First-principles data

Sc6MnAs2 [P-62m], neutral H interstitial defect, 27-atom host supercell
functional: HISS
density of states within about 0.4 eV of the Fermi level: 0.586 states/eV per atom

Na2ScSbTe4 [P2/m]
functional: BLYP
calculated widest gap near the Fermi level: 1.034 eV
calculated gap between filled and empty levels: 1.034 eV

RhPd(11-20) slab [P3m1], film thickness 6.8 Å
functional: DFT (PBEsol)
remark: doubtful
density of states within about 0.2 eV of the Fermi level: 1.819 states/eV per atom

beta-PbO2(110) slab [P4_2/mnm], film thickness 7.1 Å
functional: mTASK
electron affinity: 6.83 eV

In2Ga2Al3Sb7 [Imm2], Cd dopant on an Al site (site 1 of 2), 1-in-6 replacement
functional: DFT (PBEsol)
substitution energy: 0.59 eV

SrMg2O3(010) slab [Immm], film thickness 8.3 Å
functional: r2SCAN+D3(BJ)-ATM
calculated smallest direct gap: 3.248 eV

ZrV4Ru5 [P4/mmm]
functional: MACE-MPA-0 (machine-learned potential)
bulk modulus: 207 GPa

LaYO3 [P6/mmm], (10-11) surface, 16.2 Å film
functional: hybrid DFT (HSE06)
surface energy: 0.73 J/m²

InCoSb [F-43m], neutral In-on-Co antisite defect, 24-site supercell, all Δμ = 0 relative to the elemental phases
functional: rev-vdW-DF2
remark: doubtful: it includes the strain energy of another functional's geometry
defect formation energy: 1.72 eV

ZrCo2Al [Pm-3m]
functional: hybrid DFT (HSE06)
calculated band gap: 0.00 eV

Ba5Ag(110) slab [P4/mmm], film thickness 11.7 Å
functional: DFT (r2SCAN)
surface energy: 0.33 J/m²

Ta2Mo5(10-11) slab [R-3m], film thickness 3.8 Å
functional: HSE12s
work function: 4.12 eV

VAu7Cu8 [C2/m], distant pair
functional: DFT-LDA
density of states within about 0.4 eV of the Fermi level: 0.450 states/eV per atom
spin polarisation near the Fermi level: 18.33 %
net spin moment of the cell: 4.413 μB
largest spin moment on one atom: 1.979 μB

HfZrSbAs [P-3m1]
functional: hybrid DFT (HSE06)
density of states within about 0.4 eV of the Fermi level: 0.239 states/eV per atom

Rh2Sn [Pnma], (110) surface, 8.4 Å film
functional: hybrid DFT (HSE06)
calculated band gap: 0.00 eV

VAu(010) slab [P2_1/m], film thickness 4.1 Å
functional: r2SCAN+SOC
work function: 4.41 eV